Computed values

| formula | case | functional | remark | result |
|---|---|---|---|---|
| parallel bilayer of GaSe-type AlSe on SnS2 in AbC CaaC stacking | sites labeled bottom to top, uppercase for anions and lowercase for cations, strained to the same lattice parameter | r2SCAN+rVV10 | not checked against measurements | energy relative to AbC AbbA stacking 67.13 meV per unit cell; vdW gap d_vdW (atomic plane to atomic plane) 3.870 Å; Δφ (electrostatic potential in vacuum, above minus below) 10.0 mV |
| bilayer of GaSe-type Ga2SSe (S-Ga-Ga-Se from the bottom) on PtSe2 in AbC BccB stacking | sites labeled bottom to top, uppercase for anions and lowercase for cations, strained to the same lattice parameter | r2SCAN+rVV10 | not checked against measurements | energy relative to AbC AbbA stacking 0.16 meV per unit cell; vdW gap d_vdW (atomic plane to atomic plane) 3.196 Å; Δφ (electrostatic potential in vacuum, above minus below) 278.9 mV; interlayer shear frequency ωS in the rigid-layer model 13.6 cm-1; rigid-layer breathing mode frequency 26.3 cm-1; net number of electrons transferred per unit area from the lower layer to the upper layer -1.86 ×10¹² cm⁻² |